Calculated properties

Q: What does rVV10 give for the hafnium vanadium sulfide Hf3VS8 [P-3m1] (-2% biaxial strain parallel to (0001))?
A: The total magnetic moment per atom is 0.1 μB per atom.

Measurements on Co (fcc, Fm-3m) find a saturation moment per atom of 1.7 μB (approximate value).
Task: estimate the SCAN result for beta-Co (in the ferromagnetic phase).
Answer: total magnetic moment per atom 1.8 μB per atom

Task: estimate the PBEsol result for the Fe-Pt-Pd compound Fe2PtPd [Cmmm] (P = 4 GPa).
Answer: total magnetic moment per atom 1.6 μB per atom

Task: estimate the PBE result for the cesium gallium rhenium oxide CsGaRe2O6 [P4/mmm] (+3.38% shear, axes [100] and [001]).
Answer: total magnetic moment per atom 0.0 μB per atom

Task: estimate the PBEsol+U result for F1 Fe1 O1 [Pmn21] (-2.4% biaxial strain parallel to (001)).
Answer: total magnetic moment per atom 0.0 μB per atom

Task: estimate the PBEsol+U result for Ag1 Cr1 S1 Se1 [R3m] (P = 3 GPa).
Answer: total magnetic moment per atom 0.8 μB per atom

Task: estimate the PBE+U result for an atomically thin sheet of Cl1 I1 Ni1.
Answer: total magnetic moment per atom 0.7 μB per atom

Q: What does PBE give for EuBi2O4Br [P4/mmm] (+2.4% biaxial strain in the (001) plane)?
A: The total magnetic moment per atom is 0.8 μB per atom.